DFT results

aminated monoclinic HfO2(001) (bridging NH2: 3.8 nm⁻², bridging OH: 3.8 nm⁻²), surface Hf atom (bonded to 5 O, and to O of the adsorbate; 1.2 Å below the adsorbate-free surface's top heavy atom) beside reacted O3 (split into HO2 (with H from the slab, on Hf) and H2NO (with NH2 from the slab, with no bond to the surface)), coverage 0.95 per nm² / r2SCAN ΔSCF on r2SCAN+rVV10 geometries (remark: its lab check passed, but had no case like this; the surface is metastable, as it has a lower form; its calibration, in a metal, may not carry over; other products may be lower; less sure for a transition metal in a compound) / Hf 4f7/2 BE (vs. E_vac of the adsorbate-free surface, one-point calibration to experiment): 20.66 eV